Ti3IrN [Cmcm] was studied in r2SCAN meta-GGA, where its net moment equals 0.00 μB/atom. Within r2SCAN meta-GGA, BaCa2Al2Si2 [No. 71] is found to have a net moment of 0.00 μB/atom. CuCrP2S6 [P21/c] was studied in r2SCAN+rVV10 (remark: the magnetic order is undecided), where its net moment equals 0.00 μB/atom. AgPtPS2 [No. 36] was studied in r2SCAN meta-GGA, where its net moment equals 0.00 μB/atom.